Calculated properties

orthorhombic BaLa2MnO6 (Cmc21, orthorhombic); r²SCAN+U; calculated band gap: 1.52 eV
NbPTe3Se (P4/nmm); r²SCAN+rVV10 (remark: the magnetic order is undecided); net moment: 0.02 μB per atom
rhombohedral Li2Mn(O2)3 (R-3, rhombohedral); r²SCAN+U; shear modulus: 52 GPa; Young's modulus: 127 GPa
orthorhombic YCoSn (Pnma, orthorhombic); r2SCAN; magnetisation: 0.00 T; size of the spin polarisation at Fermi level: 0.00 %; lead of parallel spins over the best other order: -55 meV per magnetic atom
monoclinic ZnZrTe3 (Pc, monoclinic); r²SCAN+rVV10; energy of formation: -0.81 eV per atom
SrCuScF6 (P-1); r2SCAN; volume: 12.2 Å³ per atom
hexagonal Ti4VMoC3N3 (P63mc, hexagonal); r2SCAN; bulk modulus: 305 GPa
rhombohedral FeCrS3 (R3c, rhombohedral); HSE06; calculated least direct gap: 1.69 eV